MACE-MPA-0 (machine-learned potential) predicts that Sr4MgO5 (I4/mmm) (remark: without LO-TO splitting) has a maximum zone-center phonon frequency (no LO-TO splitting) of 592 cm⁻¹.
EAM (force field) predicts that Ag<sub>4</sub>Ni<sub>5</sub> (I4/mmm) (remark: without LO-TO splitting) has a maximum zone-center phonon frequency (no LO-TO splitting) of 265 cm⁻¹.
SevenNet-0 (machine-learned potential) gives Rb<sub>2</sub>LaLuTe<sub>4</sub> (P2/m) (remark: without LO-TO splitting) a maximum zone-center phonon frequency (no LO-TO splitting) of 120 cm⁻¹.
AM05 predicts that Ca<sub>2</sub>ZnGe (Fm-3m) (remark: without LO-TO splitting) has a maximum zone-center phonon frequency (no LO-TO splitting) of 195 cm⁻¹.
LDA gives CSe2 (P42/mnm) (at 0.5 GPa) (remark: without LO-TO splitting) a maximum zone-center phonon frequency (no LO-TO splitting) of 1302 cm⁻¹.
GGA-PBEsol predicts that Li<sub>2</sub>BeSn (F-43m) (remark: without LO-TO splitting) has a maximum zone-center phonon frequency (no LO-TO splitting) of 397 cm⁻¹.
GGA-PBEsol gives RuPtP (F-43m) (remark: without LO-TO splitting) a maximum zone-center phonon frequency (no LO-TO splitting) of 329 cm⁻¹.
GGA-PBEsol predicts that Li<sub>2</sub>SnO<sub>3</sub> (lithium metastannate) (Cmc2<sub>1</sub>) (remark: without LO-TO splitting) has a maximum zone-center phonon frequency (no LO-TO splitting) of 678 cm⁻¹.
rVV10 predicts that SbO<sub>2</sub>IF<sub>8</sub> (P2<sub>1</sub>/c) (at 4 GPa) (remark: without LO-TO splitting) has a maximum zone-center phonon frequency (no LO-TO splitting) of 753 cm⁻¹.
PET-OMat-S (machine-learned potential) predicts that Ni4PdAgIn6 (P2/m) (remark: without LO-TO splitting) has a maximum zone-center phonon frequency (no LO-TO splitting) of 238 cm⁻¹.
PET-OMAD-S (machine-learned potential) gives SnCd4S2Te3 (I4mm) (remark: without LO-TO splitting) a maximum zone-center phonon frequency (no LO-TO splitting) of 284 cm⁻¹.
PET-MAD-S 1.6+D3(BJ) (machine-learned potential) predicts that ZrSn<sub>2</sub>S<sub>4</sub>Se<sub>2</sub> (C2/m) (remark: without LO-TO splitting) has a maximum zone-center phonon frequency (no LO-TO splitting) of 337 cm⁻¹.
PET-OMat-S (machine-learned potential) predicts that HfRuNi4 (F-43m) (remark: without LO-TO splitting) has a maximum zone-center phonon frequency (no LO-TO splitting) of 389 cm⁻¹.
PET-OMat-S (machine-learned potential) predicts that Cu<sub>9</sub>ZnGa<sub>2</sub> (P4/mmm) (remark: without LO-TO splitting) has a maximum zone-center phonon frequency (no LO-TO splitting) of 218 cm⁻¹.
PET-OMat-S (machine-learned potential) predicts that NaCuBrI (P3m1) (on the lattice of AgCuBrI) (remark: without LO-TO splitting) has a maximum zone-center phonon frequency (no LO-TO splitting) of 204 cm⁻¹.
PET-OMat-S (machine-learned potential) predicts that Mo<sub>11</sub>Cr (Cmmm) (remark: without LO-TO splitting) has a maximum zone-center phonon frequency (no LO-TO splitting) of 246 cm⁻¹.
GGA-PBEsol gives K<sub>2</sub>PuCl<sub>6</sub> (P-3m1) (remark: without LO-TO splitting) a maximum zone-center phonon frequency (no LO-TO splitting) of 299 cm⁻¹.
PET-OMat-S (machine-learned potential) gives Rb<sub>2</sub>FeBr<sub>5</sub> (I4mm) (remark: not the ground state; without LO-TO splitting) a maximum zone-center phonon frequency (no LO-TO splitting) of 266 cm⁻¹.
r²SCAN gives H<sub>8</sub>Ni<sub>3</sub>P<sub>2</sub>O<sub>12</sub> (P2<sub>1</sub>/c) (remark: without LO-TO splitting) a maximum zone-center phonon frequency (no LO-TO splitting) of 3350 cm⁻¹.
EAM (force field) gives Ta<sub>2</sub>Mo<sub>5</sub>Co (Pmmm) (remark: without LO-TO splitting) a maximum zone-center phonon frequency (no LO-TO splitting) of 258 cm⁻¹.
GGA-PBEsol gives TaW<sub>2</sub>B<sub>4</sub> (Immm) (remark: without LO-TO splitting) a maximum zone-center phonon frequency (no LO-TO splitting) of 754 cm⁻¹.
GGA-PBEsol predicts that Zr<sub>3</sub>Ta<sub>5</sub>N<sub>8</sub> (Amm2) (remark: without LO-TO splitting) has a maximum zone-center phonon frequency (no LO-TO splitting) of 671 cm⁻¹.
PET-MAD-S 1.6 (machine-learned potential) predicts that Rb2TeCl4Br2 (I4/mmm) (remark: without LO-TO splitting) has a maximum zone-center phonon frequency (no LO-TO splitting) of 273 cm⁻¹.
HSE predicts that SrMgAl<sub>3</sub> (I-4m2) (remark: without LO-TO splitting) has a maximum zone-center phonon frequency (no LO-TO splitting) of 354 cm⁻¹.
MACE-MPA-0 (machine-learned potential) gives Y<sub>2</sub>Os<sub>2</sub>CGe<sub>2</sub> (C2/m) (remark: without LO-TO splitting) a maximum zone-center phonon frequency (no LO-TO splitting) of 874 cm⁻¹.
PET-OMat-S (machine-learned potential) gives La<sub>2</sub>FeIr<sub>4</sub>Pb<sub>3</sub> (P-4m2) (remark: without LO-TO splitting) a maximum zone-center phonon frequency (no LO-TO splitting) of 179 cm⁻¹.
GFN1-xTB (tight binding) predicts that Ir<sub>7</sub>Ga (Fm-3m) (remark: without LO-TO splitting) has a maximum zone-center phonon frequency (no LO-TO splitting) of 178 cm⁻¹.
SevenNet-0 (machine-learned potential) gives Hf<sub>2</sub>PtGe (P2<sub>1</sub>/m) (remark: without LO-TO splitting) a maximum zone-center phonon frequency (no LO-TO splitting) of 204 cm⁻¹.
MACE-MPA-0 (machine-learned potential) gives Sn<sub>5</sub>CdSe<sub>6</sub> (C2/m) (remark: without LO-TO splitting) a maximum zone-center phonon frequency (no LO-TO splitting) of 140 cm⁻¹.
PET-OMat-S (machine-learned potential) predicts that Y<sub>2</sub>Co<sub>2</sub>CSn<sub>2</sub> (C2/m) (remark: without LO-TO splitting) has a maximum zone-center phonon frequency (no LO-TO splitting) of 927 cm⁻¹.
EAM (force field) predicts that Ta<sub>4</sub>Mo<sub>3</sub> (I4mm) (remark: without LO-TO splitting) has a maximum zone-center phonon frequency (no LO-TO splitting) of 211 cm⁻¹.
GGA-PBEsol gives SrTeWO6 (P3) (remark: without LO-TO splitting) a maximum zone-center phonon frequency (no LO-TO splitting) of 857 cm⁻¹.